DFT results

Task: estimate the r2SCAN meta-GGA result for As5Ga6Sb (No. 8).
Answer: calculated band gap 0.36 eV